DFT results

Si(110) surface with all other sites capped by H, band of the bend of SiH bonded to three Si (4 modes per cell) at the reacting site after the step SbH3(g) → SbH2* + H* (at two bonded surface atoms (bare Si and bare Si)), cell covering 1.3 square nanometres by r2SCAN+rVV10 (remark: the product may have lower forms) => intensity-weighted average harmonic wavenumber 629 1/cm, harmonic band position after H → D exchange 473 1/cm
α-cristobalite SiO₂(101) with a single-silanol density of 4.9 nm⁻², band of the symmetric C-H stretch of CH3 bonded to C (mixed with the symmetric C-H stretch of CH2 bonded to two C; one mode per cell) at the reacting site after the step O-H* + Si(nPr)Cl3 → O-Si(nPr)Cl2* + HCl, cell covering 1.6 square nanometres by rev-vdW-DF2 (remark: such values missed their lab check in r2SCAN+rVV10; the product may have lower forms) => harmonic vibrational wavenumber ν̃ 2936 1/cm